Bi6GaNb3O18 (P1, No. 1); r2SCAN meta-GGA; electron effective mass m*: 1.00 m_0
C13H12N2O3 (P-1, No. 2); r2SCAN+rVV10; electron effective mass m*: 3.40 m_0
Rb2CrBr2Cl2 (Cmce); r2SCAN+U+rVV10; electron effective mass m*: 2.60 m_0
BaLaBS4 (P21/m, No. 11); r2SCAN meta-GGA; electron effective mass m*: 1.10 m_0
LiSm2OsO6 (P21/c); r2SCAN meta-GGA; electron effective mass m*: 3.80 m_0
yttrium oxytungstate (P42/mnm, No. 136); r2SCAN meta-GGA; electron effective mass m*: 2.10 m_0
BaYMnSe4 (P-1, No. 2); r2SCAN+rVV10; electron effective mass m*: 0.33 m_0
TlMgGaO4 (R3m); r2SCAN meta-GGA; electron effective mass m*: 0.26 m_0
TlSeS2 (P1); r2SCAN+rVV10; electron effective mass m*: 0.59 m_0
BaSiAs2 (C2/c, No. 15); r2SCAN+rVV10; electron effective mass m*: 0.40 m_0
Na2RuH6 (Cmcm, No. 63); r2SCAN meta-GGA; electron effective mass m*: 0.67 m_0
RbMgMoF6 (Imma, No. 74); r2SCAN+U; electron effective mass m*: 1.00 m_0